With RPBE, we obtain for B diffusion in bulk fcc Rh (remark: the same calculation in r2SCAN missed its lab check) a migration barrier of the interstitial B of 2.04 eV.